| compound | space group | case | functional | result |
|---|---|---|---|---|
| La6IrP2Se3 | P-1 | - | vdW-DF-cx | density of electronic states g(E) within roughly 0.4 eV on either side of the Fermi level 0.541 states/eV per atom |
| TiV3 | Cmcm | (001) surface, 6.3 Å film | HSEsol | work function 4.8 eV |
| PtCoO2 | R-3m | Lu substituting for Pt, 1 in 7 | HSE06 hybrid DFT | density of electronic states g(E) within roughly 0.4 eV on either side of the Fermi level 0.096 states/eV per atom |
| Y2Pt9Ag | P4/mmm, tetragonal | - | HSE06 hybrid DFT | density of electronic states g(E) within roughly 0.4 eV on either side of the Fermi level 0.630 states/eV per atom |
| rock-salt SnAs | Fm-3m | neutral Sn vacancy, 32-atom cell | r2SCAN meta-GGA | density of electronic states g(E) within roughly 0.4 eV on either side of the Fermi level 0.370 states/eV per atom |
| InGa2AlP4 | P3m1, trigonal | - | BLYP+D3(BJ) | calculated energy band gap 1.1 eV |
| Pd5Sn | - | (110)-oriented slab, about 9 Å thick ({111} on the underlying cubic axes), with Pt for the outermost Pd | HSE06 hybrid DFT | density of electronic states g(E) within roughly 0.2 eV on either side of the Fermi level 0.479 states/eV per atom |
| Rb2NaRhF6 | Fm-3m | (110) surface, 12.0 Å film | PET-MAD-S 1.6+D3(BJ) (machine-learned potential) | surface energy γ 0.7 J m-2 |